[r2SCAN+rVV10//rev-vdW-DF2] reaction ScCp2Cl* → Sc(cyclo[CCHCHCHCH])CpCl* + H* on Al/Sc-terminated Al3Sc(111) precovered with 15.3 Al per nm², periodic surface cell of 2.03 square nanometres (remark: the same calculation in rev-vdW-DF2 missed its lab check on clean surfaces' barriers; the surface itself rearranges; the layer rearranges into a higher form than its reference, and a lower one may exist): reaction barrier measured from the adsorbed reactant = 1.37 eV
[rev-vdW-DF2] reaction SiH3CH3* → CH3* + SiH3* on Ni/Si-terminated NiSi(111) precovered with 5.2 CH3 per nm², periodic surface cell of 1.16 square nanometres (remark: this method missed its lab check on clean surfaces' barriers; the barrier may be too high, as the path starts above the reactants' lowest state; the layer rearranges into a higher form than its reference, and a lower one may exist): reaction barrier measured from the adsorbed reactant = 1.67 eV, reverse activation barrier from the separately adsorbed products = 1.30 eV, E_TS − E(gas-phase reactant) = 1.40 eV
[r2SCAN+rVV10//rev-vdW-DF2] the reaction NH3* → NH2* + H* on Rh(111) precovered with 11.9 O per nm², 1.01 nm² cell (remark: the same calculation in rev-vdW-DF2 missed its lab check on clean surfaces' barriers; the slab's lower magnetic state isn't used): reaction barrier measured from the adsorbed reactant = 2.21 eV, reverse activation barrier from the separately adsorbed products = 0.73 eV, E_TS − E(gas-phase reactant) = 0.53 eV, ΔE_TS relative to the clean surface (gas-phase reference for both) = 0.41 eV
[RPBE//rev-vdW-DF2] CH3CNCH3(ads) → CH3CNCH2(ads) + H(ads) on Al/Cu-terminated θ-CuAl2(101): reaction barrier measured from the adsorbed reactant = 1.19 eV